Compound & Symmetry & Case & Theory & Remark & Result \\
\hline
Pd2SiGe(010) slab & Pmc2_1 & film 18.5 angstroms in thickness & BLYP & - & electron work function 3.9 eV \\
LaB6 & Pm-3m & neutral La interstitial (La_i), in the lanthanum-rich limit, using a cell of 28 atoms & DFT (PBEsol) & - & defect formation enthalpy ΔH_f 10.5 eV \\
Mo3S4Se2 & Cm & freestanding sheet, 1 monolayer & PET-MAD-S 1.6+D3(BJ) (machine-learned potential) & - & cleavage energy 0.5 J/m² \\
MgZn2O3 & Imm2 & - & PBE+D3 & doubtful: it includes the strain energy of another functional's geometry & formation enthalpy -1.8 eV per atom \\